According to PBEsol, fcc Cu(110) surface (thickness t = 6.3 Å) (remark: doubtful) has an average DOS within approximately ±0.2 eV of the Fermi level of 0.351 states/eV per atom.
At the PBE level, ZrOs(110) surface (Pm-3m) (thickness t = 7.0 Å) shows an average DOS within approximately ±0.2 eV of the Fermi level of 0.953 states/eV per atom.
According to PBE, CoPt<sub>2</sub>Ni (Pmmm) has an average DOS within approximately ±0.2 eV of the Fermi level of 1.154 states/eV per atom, an average v<sub>F</sub> of 3.156 10⁵ m/s, a spin polarization P close to the Fermi level of -59.39 %, a maximum spin magnetic moment on a single atom of 2.056 μB, a G<sub>VRH</sub> of 103.7 GPa and an E<sub>VRH</sub> of 268.9 GPa.
According to PBE+D3(BJ), a (111) slab of SrBi<sub>3</sub> (film thickness ~12 Å) (remark: doubtful) has an average DOS within approximately ±0.2 eV of the Fermi level of 0.697 states/eV per atom.
At the r2SCAN level, the (100) surface of PtPdGe2 (Pmn21) (3.7 Å film) shows an average DOS within approximately ±0.2 eV of the Fermi level of 0.366 states/eV per atom.
According to PBE, a (100) film of BiAs (about 11 Å thick, with Sb for the outermost As) (remark: doubtful) has an average DOS within approximately ±0.2 eV of the Fermi level of 0.114 states/eV per atom.
At the PBE level, the (10-10) surface of TiO (P-62m) (16.0 Å film) shows an average DOS within approximately ±0.2 eV of the Fermi level of 0.460 states/eV per atom.
According to r²SCAN+rVV10, WMoVS<sub>6</sub> (Cm) has an average DOS within approximately ±0.2 eV of the Fermi level of 0.343 states/eV per atom.
According to PBEsol, rock-salt LuBi has an average DOS within approximately ±0.2 eV of the Fermi level of 0.151 states/eV per atom and an average v<sub>F</sub> of 7.602 10⁵ m/s.
At the PBEsol level, the (001) surface of rock-salt HfC (Fm-3m) (20.7 Å film) shows an average DOS within approximately ±0.2 eV of the Fermi level of 0.116 states/eV per atom.
According to PBEsol, the (11-20) surface of MnNiTe2 (R-3m) (3.8 Å film) (remark: doubtful) has an average DOS within approximately ±0.2 eV of the Fermi level of 0.796 states/eV per atom, a spin polarization P close to the Fermi level of 80.37 % and a maximum spin magnetic moment on a single atom of 3.829 μB.
At the PBE level, Co<sub>4</sub>Cu (Immm) shows an average DOS within approximately ±0.2 eV of the Fermi level of 0.949 states/eV per atom, a spin polarization P close to the Fermi level of -67.06 % and a maximum spin magnetic moment on a single atom of 1.616 μB.